First-principles data

When the (0001) surface plane of AlGeSe (space group P6<sub>3</sub>mc) is calculated with r2SCAN+rVV10, the surface formation energy is 0.12 J m-2.
When the (210) surface of TiMnFeGa (space group F-43m) is calculated with r2SCAN+rVV10, the surface formation energy is 2.20 J m-2.
When the (110) surface plane of Cs<sub>2</sub>SiF<sub>6</sub> (space group Fm-3m) is calculated with DFT (r2SCAN), the surface formation energy is 0.19 J m-2.
When the (213) surface plane of LiCuP<sub>2</sub>N<sub>4</sub> (space group I-4) is calculated with DFT (r2SCAN) (remark: may be polar), the surface formation energy is 2.02 J m-2.
We ran r2SCAN+U on the (10-10) surface plane of Pb<sub>3</sub>Fe<sub>4</sub>O<sub>9</sub> (space group R-3) (remark: may be polar) and found that its surface formation energy is 0.74 J m-2.
We ran DFT (r2SCAN) on the (001) surface plane of WO<sub>2</sub> (space group Pnma) and found that its surface formation energy is 0.70 J m-2.
When the (111) surface plane of HfPtCu (space group Pnma) is calculated with DFT (r2SCAN), the surface formation energy is 2.14 J m-2.
When the (12-31) surface plane of Nb<sub>3</sub>Mn<sub>3</sub>ZnSi<sub>2</sub> (space group P-6) is calculated with DFT (r2SCAN), the surface formation energy is 2.38 J m-2.
When the (001) surface plane of Ba<sub>2</sub>Fe<sub>3</sub>PdAs<sub>4</sub> (space group P4<sub>2</sub>/mcm) is calculated with DFT (r2SCAN), the surface formation energy is 0.65 J m-2.
When the (211) surface of Mn4SnTe2 (space group I4/mmm) is calculated with r2SCAN+rVV10, the surface formation energy is 0.99 J m-2.
We ran r2SCAN+D4 on the (001) surface plane of TeS<sub>2</sub> (space group P2<sub>1</sub>2<sub>1</sub>2<sub>1</sub>) and found that its surface formation energy is 0.06 J m-2.
When the (111) surface of MgB12H9 (space group Cm) is calculated with DFT (r2SCAN) (remark: may be polar), the surface formation energy is 0.56 J m-2.